At the the filling of voids (r2SCAN) level, Al$_2$Cu$_2$S$_3$Se (C2, monoclinic) (element: Cu) shows a copper uptake in atoms per formula unit of 2.